First-principles data

At the DFT (LDA) level, the polar Pca2₁ phase of ZrO2 with 6.25 cat.% In and compensating vacancies on 1.56% of O sites ((111) layer strained biaxially by -2%, random alloy modelled by a single Zr30In2O63 SQS, no domain walls, long axis as 1 and polarization direction as 3, fluorite taken as the nonpolar reference) (remark: not checked against measurements) shows an effective thin-film piezoelectric coefficient d33,f (substrate-clamped, along the surface normal) of -3.27 pm/V.